Calculated properties

crystal, case, method, remark, "core-level Si 2p3/2 binding energy (from the vacuum level of the adsorbate-free surface, calibrated to one measured line) [eV]", core-level Si 2p3/2 binding-energy shift (relative to the substrate's own line) [eV]
bare β-Si₃N₄ (0001) surface, "surface Si atom (bonded to 3 N, and to Si of the adsorbate; 0.2 Å below the adsorbate-free surface's top heavy atom) beside reacted Si2H6 (split into SiH2 (on N and Si), H (on Si) and SiH3 (on N and Si)), areal coverage of 0.67 per square nanometer", HSE06 ΔSCF on r2SCAN+rVV10 geometries, "its lab check passed, but had no case like this; the surface is metastable, as it has a lower form; other products may be lower", 107.13, 0.32
(100)-oriented Si₀.₅Ge₀.₅ in the 2×1 dimer reconstruction with one chemisorbed Cl at every dimer atom, "surface Si atom (bonded to 3 Ge, and to F of the adsorbate; 3.3 Å below the adsorbate-free surface's top heavy atom) beside reacted ClF3 (split into Cl (on Si) and 3 × F (on Si)), areal coverage of 0.82 per square nanometer", PBEsol ΔSCF on r2SCAN+rVV10 geometries, one random arrangement of the alloy; other products may be lower, 106.25, 0.89